Task: estimate the LAK on r²SCAN geometries result for a Ga atom (with a share of the trapped electrons; neighbours O at 1.85, 1.88 and 2.09 Å; nearest metal Ga at 2.52 Å; 1.67 Å from the defect) at an O vacancy holding one H (charge -1; as H on metal; the missing O was bonded to 2 Ga and 1 Zn; nearest metals Ga at 1.2 Å, Ga at 1.7 Å, Zn at 2.7 Å, Ga at 3.5 Å and Zn at 3.6 Å) in amorphous Ga-Zn-O with Ga:Zn = 1:1 (remark: such values missed their lab check; a learned potential made the glass; metals trap two of the electrons).
Answer: gallium-71 quadrupolar coupling C_Q 29.1 MHz and electric field gradient asymmetry parameter 0.63

Task: estimate the r²SCAN result for a Ga atom (bonded to 4 O; 2.97 Å from the defect) at interstitial H (charge -1; as H on metal; nearest metals Ga at 1.5 Å, Ga at 2.4 Å, Ga at 2.6 Å, Ga at 3.0 Å and Ga at 3.1 Å) in amorphous Ga-Zn-O with Ga:Zn = 5:1 (remark: such values missed their lab check; a learned potential made the glass; usually not the lowest form at this charge).
Answer: gallium-71 quadrupolar coupling C_Q 10.9 MHz and electric field gradient asymmetry parameter 0.86

Task: estimate the LAK on r²SCAN geometries result for a Ga atom (bonded to 5 O; 2.84 Å from the defect) at interstitial H (charge -1; as H on metal; nearest metals Ga at 1.5 Å, Ga at 2.4 Å, Ga at 2.8 Å, Ga at 3.1 Å and Ga at 3.3 Å) in amorphous InGaZnO_x (In/Ga/Zn molar ratio 2/3/1) (remark: such values missed their lab check; a learned potential made the glass; usually not the lowest form at this charge; includes a lasting rearrangement of the glass).
Answer: gallium-71 quadrupolar coupling C_Q -23.0 MHz

Task: estimate the r²SCAN result for a Ga atom (bonded to 5 O; 2.60 Å from the defect) at interstitial H (charge +1; as a hydroxyl; nearest metals Ga at 2.3 Å, Ga at 2.4 Å, Ga at 2.6 Å, Zn at 2.6 Å and Zn at 3.0 Å) in amorphous Ga-Zn-O with Ga:Zn = 2:1 (remark: such values missed their lab check; a learned potential made the glass).
Answer: gallium-71 quadrupolar coupling C_Q -23.9 MHz and electric field gradient asymmetry parameter 0.37

Q: What does HSE06 on r²SCAN geometries give for a Ga atom (bonded to 4 O; 2.52 Å from the defect) at interstitial H (charge +1; as a hydroxyl; nearest metals Ga at 2.5 Å, Ga at 2.5 Å, Zn at 2.9 Å, In at 3.0 Å and In at 4.0 Å) in amorphous In-Ga-Zn oxide (In:Ga:Zn = 1:2:1) (remark: such values missed their lab check; a learned potential made the glass; includes a lasting rearrangement of the glass)?
A: The gallium-71 quadrupolar coupling C_Q is 21.8 MHz.